Simulation summary

## AgCuAl (P3m1)
MACE-MPA-0 (machine-learned potential) results
lowest Γ-point phonon frequency excluding acoustic modes (imaginary reported as negative): 77.39 cm^-1

## Pb$_2$ZrSnO$_6$ (#38)
HSE03 results
calculated E$_g$: 3.12 eV

## Cu$_2$InAlO$_4$ (#166)
MACE-MPA-0 (machine-learned potential) results
single-crystal elastic constant C44: 25.37 GPa
Poisson's ratio ν$_H$ in the Hill approximation: 0.348
v$_L$ (polycrystal): 5.791 km s⁻¹
polycrystalline shear wave velocity: 2.797 km s⁻¹
Debye temperature derived from elastic moduli: 405.7 K

## AsAlNSb (#156)
r2SCAN results
remark: doubtful: so small a gap may close between the k-points
calculated E$_g$: 0.04 eV